DFT results

## Sr2MgReO6 in C2/m, (20-1) surface, ending in half a plane of Mg over SrO2
r2SCAN results
tensile surface stress τ averaged over in-plane directions: -0.9 N/m